Computed values

Task: estimate the transition-state theory on r2SCAN+rVV10 result for the reaction [C4H7O]* + Ru(EtCp)(dmpd) → dmpd* + [C4H7O]Ru(EtCp)* (Ru(EtCp)(dmpd) = (2,4-dimethylpentadienyl)(ethylcyclopentadienyl)ruthenium) at a full inhibitor layer of butanal (bound by butanal → C4H7O* + ½ H2; 3.8 per nm²) on bare Ru(0001) (1.57 nm² cell, gas at 10 Pa) (remark: not checked against measurements; from a constrained structure, not a true saddle; the final products' energy is unknown; with estimated vibrations).
Answer: log10 of the site-normalised net rate (s⁻¹) at 150 °C, parallel reactions not considered -55.3, log10 of the site-normalised net rate (s⁻¹) at 250 °C, parallel reactions not considered -44.9 and log10 of the site-normalised net rate (s⁻¹) at 350 °C, parallel reactions not considered -37.8

Q: What does transition-state theory on r2SCAN+rVV10 give for the reaction [C4H10O3Si]H* + Ru(EtCp)2 → [C4H10O3Si]Ru(EtCp)* + EtCpH (Ru(EtCp)2 = bis(ethylcyclopentadienyl)ruthenium) at a full inhibitor layer of butyltrihydroxysilane (bound by Si(nBu)(OH)3 → SiC4H11O3* + H*; 2.8 per nm²) on methylated amorphous SiO2 (a model of SiOCH), with 2.8 Si-CH3 and 1.4 OH per nm² (1.45 nm² cell, gas at 10 Pa) (remark: not checked against measurements; one patch of a glass that a learned potential made; the slab may have a lower form; with estimated vibrations)?
A: The log10 of the site-normalised net rate (s⁻¹) at 150 °C, parallel reactions not considered is -20.9, the log10 of the site-normalised net rate (s⁻¹) at 250 °C, parallel reactions not considered is -16.5 and the log10 of the site-normalised net rate (s⁻¹) at 350 °C, parallel reactions not considered is -13.8.

Task: estimate the transition-state theory on ωB97M-V//r2SCAN+rVV10 result for the reaction O-H* + BuCHCH2 → O-(BuCHCH2·H)* (BuCHCH2 = 1-hexene) on amorphous Al2O3 with 7.2 OH per nm² (1.11 nm² cell, gas at 10 Pa) (remark: r2SCAN+rVV10 missed its lab check on sticking probabilities; one patch of a glass that a learned potential made; the product can fall back, so it assumes a further step that takes 1 s; the slab has a lower form).
Answer: log10 of the site-normalised net rate (s⁻¹) at 150 °C, parallel reactions not considered -14.2, log10 of the site-normalised net rate (s⁻¹) at 250 °C, parallel reactions not considered -11.9, log10 of the site-normalised net rate (s⁻¹) at 350 °C, parallel reactions not considered -10.4 and log10 of the site-normalised net rate (s⁻¹) at 450 °C, parallel reactions not considered -9.5

Task: estimate the transition-state theory on ωB97M-V//r2SCAN+rVV10 result for the reaction O-H* + Hf(MeCp)2Me2 → O-Hf(MeCp)2Me* + CH4 (Hf(MeCp)2Me2 = dimethylbis(methylcyclopentadienyl)hafnium) at a full inhibitor layer of acetic acid (bound by AcOH + OH* → C2H3O2* + H2O; 6.7 per nm²), less one molecule per cell, on amorphous HfO2 with 6.7×10¹⁴ OH/cm² (lateral cell area 1.19 nm², under 10 Pa of gas) (remark: not checked against measurements; a surface atom is drawn up, over an unknown barrier; an unconfirmed saddle; one patch of a glass that a learned potential made; with estimated vibrations).
Answer: log10 of the site-normalised net rate (s⁻¹) at 150 °C, parallel reactions not considered -9.5, log10 of the site-normalised net rate (s⁻¹) at 250 °C, parallel reactions not considered -8.1 and log10 of the site-normalised net rate (s⁻¹) at 350 °C, parallel reactions not considered -7.2

Task: estimate the transition-state theory on ωB97M-V//r2SCAN+rVV10 result for the reaction N-H* + SiMe2(nOct)(NMe2) → N-SiMe2(nOct)* + HNMe2 (SiMe2(nOct)(NMe2) = (dimethylamino)dimethyl(octyl)silane) on a-Si3N4 with 4.3 NH2/nm² and 4.3 NH/nm² (lateral cell area 2.33 nm², under 10 Pa of gas) (remark: r2SCAN+rVV10 missed its lab check on sticking probabilities; its edge-sharing tetrahedra may be unusually reactive; one patch of a glass that a learned potential made; the slab has a lower form).
Answer: log10 of the site-normalised net rate (s⁻¹) at 150 °C, parallel reactions not considered -9.9, log10 of the site-normalised net rate (s⁻¹) at 250 °C, parallel reactions not considered -9.0, log10 of the site-normalised net rate (s⁻¹) at 350 °C, parallel reactions not considered -8.4 and log10 of the site-normalised net rate (s⁻¹) at 450 °C, parallel reactions not considered -7.9

Task: estimate the transition-state theory on rev-vdW-DF2//r2SCAN+rVV10 result for the reaction HfCp(NMe2)3 → C11H22HfN3* + H* (by C-H scission; HfCp(NMe2)3 = (cyclopentadienyl)tris(dimethylamido)hafnium) at a full inhibitor layer of octylphosphonic acid (bound by OctPO3H2 → PC8H18O3* + ½ H2; 5.4 per nm²), less one molecule per cell, on W(110) (clean surface) (lateral cell area 1.48 nm², under 10 Pa of gas) (remark: not checked against measurements; a surface atom is drawn up, over an unknown barrier; from a constrained structure, not a true saddle; the final products' energy is unknown; the reference layer relaxed to a lower form; with estimated vibrations).
Answer: log10 of the site-normalised net rate (s⁻¹) at 150 °C, parallel reactions not considered -103.3, log10 of the site-normalised net rate (s⁻¹) at 250 °C, parallel reactions not considered -84.9 and log10 of the site-normalised net rate (s⁻¹) at 350 °C, parallel reactions not considered -72.4

Q: What does transition-state theory on r2SCAN+rVV10 give for the reaction Ru(tmm)(CO)3 → Ru(tmm)(CO)2* + CO* (Ru(tmm)(CO)3 = tricarbonyl(trimethylenemethane)ruthenium) at a full inhibitor layer of methanethiol (bound by MeSH → CH3S* + ½ H2; 6.1 per nm²), less one molecule per cell, on Cu(111) (clean surface) (lateral cell area 1.48 nm², under 10 Pa of gas) (remark: not checked against measurements; a spectator ligand has slipped on or left its metal; an unconfirmed saddle; the inhibitors move aside, over an unknown barrier; the product can fall back, so it assumes a further step that takes 1 s; the top may be a constrained point on the way into the layer; with estimated vibrations)?
A: The log10 of the site-normalised net rate (s⁻¹) at 150 °C, parallel reactions not considered is -19.7, the log10 of the site-normalised net rate (s⁻¹) at 250 °C, parallel reactions not considered is -18.4 and the log10 of the site-normalised net rate (s⁻¹) at 350 °C, parallel reactions not considered is -17.6.